Calculated properties

1. (100)-oriented Zn2Cd3S5 surface in C2, thickness t = 8.9 Å: hybrid DFT (HSE06) surface formation energy 0.83 J/m2